First-principles data

Ti_Ca in triclinic Ca4N4Ti (space group P-1) (site multiplicity 2, Wyckoff letter i, coordinates 0.26, 0.77, 0.52) was studied in r2SCAN with HSE06 band edges (remark: further charges may be stable), where its N_unpaired (q = +2) equals 0.00 and its N_unpaired (q = +1) equals 1. Within r2SCAN with HSE06 band edges, Bi_i in tetragonal BiO8P2Y (space group I-4m2) (remark: further charges may be stable) is found to have a N_unpaired (q = -3) of 0.00. Within r2SCAN+rVV10 with HSE06 band edges, Cd_i in rhombohedral ordered Mg0.5Cd0.5Te (space group R3m) (remark: further charges may be stable) is found to have a N_unpaired (q = +2) of 0.00, a N_unpaired (q = +1) of 1 and a N_unpaired (q = 0) of 0.00. Within r2SCAN+rVV10 with HSE06 band edges, V_Ba in monoclinic Ba3P2Se8 (space group P21/c) (at (0.42, 0.52, 0.33) on a 4e lattice site) (remark: further charges may be stable) is found to have a N_unpaired (q = +2) of 0.00, a N_unpaired (q = 0) of 0.00, a N_unpaired (q = -1) of 1 and a N_unpaired (q = -2) of 0.00.